{"compound": "BaSrIr2O6", "space_group": "P3m1", "method": "vdW-DF-cx", "remark": "doubtful: it includes the strain energy of another functional's geometry", "energy of mixing ΔE_mix (reference states: BaIrO3 and SrIrO3, both in space group P63mc) [meV per atom]": 8.033}